1. Li2Au2Sn2Sb3As (Fmm2): DFT (PBE) density of states within about 0.2 eV of the Fermi level 0.195 states/eV per atom